Computed values

[SCAN+rVV10] triclinic C14H12F12I2N2 in #2, at 4 gigapascals: calculated band gap = 4.0 eV
[LDA] cubic LiZrPtGa intermetallic in #216: electron effective mass = 2.15 m0